crystal  symmetry  theory  wavenumber of the most intense infrared band [cm^-1]  intensity of the strongest IR band [km/mol]  sum of IR intensities [km/mol]  highest longitudinal-optic (LO) polar mode frequency [cm^-1]
MnIn2F6  No. 2  r2SCAN+U and HSE06  450  494  2748  547
Na2Tm2B2TeO10  No. 14  r2SCAN  1381  2876  12445  1469